First-principles data

Cd2AgGaTe4 (I-42m) | DFT-LDA | calculated bandgap energy 0.42 eV
Fe3RuGa12 (Amm2) | r2SCAN+rVV10 | calculated bandgap energy 0.43 eV
KGaSe2 (I4/mcm) | HSE | calculated bandgap energy 3.05 eV
Cs2CaCl2I2 (I4/mmm), +3% uniaxial strain along [100] | DFT-LDA | calculated bandgap energy 3.93 eV